AlB2-type TaB₂(112̄0) surface in #191 (t_film = 4.6 Å) was studied in DFT-LDA (remark: doubtful), where its WF equals 5.5 eV. Measurements on TaB2 (P6/mmm) find a work function of 4.09 eV (298 K). A (100) thin film of CaCu₉Cd₂ (~8 Å thick, outermost Cd replaced by Zn) was studied in SG4, where its WF equals 4.4 eV.